Calculated properties

DD-PBE0 predicts that the F_O defect in melt-quenched amorphous InGaZnO4 (quench rate: 3 K/ps) (host O site (original neighbors: Ga 1.82 Å, Zn 1.91 Å, In 2.07 Å), Fermi level: CBM, references: 1/2 F2, 1/2 O2) (remark: a learned potential made the glass; not checked against measurements; one site in one model) has a formation energy of the defect in the +1 charge state of 0.17 eV.